DFT results

Experimentally, MoB (Cmcm) has a resistivity of 24 μΩ cm (β). Calculations on beta-MoB (space group Cmcm) with DFT (r2SCAN) yield a phonon-limited resistivity at 300 K of 13 μΩ cm.

With DFT (r2SCAN), we obtain for LaCrAsO (space group P4/nmm, tetragonal) a magnetic moment of 0.0 μB per atom.